First-principles data

According to PBE+D3(BJ), a (110)-oriented surface of orthorhombic ordered Ba0.5Ca0.5Si2 in C2221, no. 20 (19.5 Å slab) has a density of states within about 0.2 eV of the Fermi energy of 0.264 states/eV per atom.

At the revPBE level, a (001)-oriented surface of monoclinic Co1 Ni1 Si2 in P21, no. 4 (4.4 Å slab) shows a density of states within about 0.2 eV of the Fermi energy of 0.546 states/eV per atom.

At the DFT-LDA level, a (11-20)-oriented surface of trigonal In4 Li5 in P-3m1, no. 164 (9.4 Å slab) shows a work function Φ of 4.05 eV.

At the GGA-PBEsol level, rhombohedral Al1 Ga1 S3 in R3c, no. 161 shows an average volume per atom of 17.5 Å^3/atom.